Simulation summary

MgCa₂Te₃ (P3̄m1) by r2SCAN meta-GGA -> formation energy -1.60 eV per atom
AlGa₂B₃N₂Sb₄ (Cm) by WC (remark: doubtful: it includes the strain energy of another functional's geometry) -> formation energy 0.05 eV per atom
Ca₂SiSe₅ (Cm) by MS-B86bl -> formation energy -1.05 eV per atom
SnAl₄O₈ (C2/m) by MS0 (remark: doubtful: it includes the strain energy of another functional's geometry) -> formation energy -2.91 eV per atom
Au4InSn3 (Pmm2) by HSE06 hybrid DFT -> formation energy -0.16 eV per atom
Al₂Zn₂Se₃Te₂ (P3̄m1) by rVV10 -> formation energy -0.49 eV per atom
ZrSnCl₆ (R3̄) by DFT (PBEsol) -> formation energy -1.56 eV per atom
NaBrCl₂ (R3̄m) by RPA@r²SCAN (remark: doubtful: it includes the strain energy of another functional's geometry) -> formation energy -0.94 eV per atom
Nb3N5 (Cmcm) by PET-OMat-S (machine-learned potential) -> formation energy -0.81 eV per atom
InAl₃Ta₂ (Fmmm) by r2SCAN meta-GGA -> formation energy 0.07 eV per atom
AuLaO (P4/nmm) by HSE06 hybrid DFT -> formation energy -2.27 eV per atom
CdSr₂O₂ClBr (I4mm) by r2SCAN meta-GGA -> formation energy -2.34 eV per atom
Rb2NaMgF6 (Fm-3m) by vdW-DF-cx -> formation energy -2.96 eV per atom
ZnSrBaB₂O₆ (Cm) by DFT (PBEsol) -> formation energy -2.57 eV per atom
AlGa₃As₃Sb (R3m) by r2SCAN meta-GGA -> formation energy -0.40 eV per atom
AlCu₄Sc (F4̄3m) by rev-vdW-DF2 -> formation energy -0.29 eV per atom
NaLi2Bi (R3m) by DFT-LDA -> formation energy -0.47 eV per atom
Al3Rh2 (P-3m1) by r2SCAN meta-GGA -> formation energy -0.89 eV per atom
Na₄Se₃S (P3m1) by r2SCAN meta-GGA -> formation energy -1.00 eV per atom
GaSc2Au (Fm-3m) by r²SCAN-L -> formation energy -0.68 eV per atom
Sc₂C (R3̄m) by MS-B86bl -> formation energy -0.52 eV per atom
Ir4Ni2AlIn5 (I4/mmm) by vdW-DF-cx -> formation energy -0.12 eV per atom
GaLaSe₂ (Pm) by RPA@r²SCAN (remark: doubtful: it includes the strain energy of another functional's geometry) -> formation energy -1.54 eV per atom
IrSr₂Ge (Amm2) by rSCAN (remark: doubtful: it includes the strain energy of another functional's geometry) -> formation energy -0.54 eV per atom
Ga₄SiGeS₂ (I4̄) by DFT-LDA (remark: doubtful: it includes the strain energy of another functional's geometry) -> formation energy -0.32 eV per atom
Bi₂Si₂O₇ (C2/m) by mBEEF -> formation energy -2.28 eV per atom
Ta4WRu3 (P4/mmm) by mBEEF -> formation energy -0.32 eV per atom
BiAgLiAsO₆ (R3) by r2SCAN meta-GGA -> formation energy -1.13 eV per atom
GaAlNi₄Hf₄Sb₂ (I4̄) by r2SCAN meta-GGA -> formation energy -0.71 eV per atom
NaFeS2 (C2/m) by SCAN (remark: not the ground state; doubtful: it includes the strain energy of another functional's geometry) -> formation energy -0.67 eV per atom
TiCdCu₂S₂Se₂ (C2) by PET-OMAD-S (machine-learned potential) -> formation energy -0.63 eV per atom
Ag₄AlTa (F4̄3m) by r²SCAN+rVV10 -> formation energy 0.56 eV per atom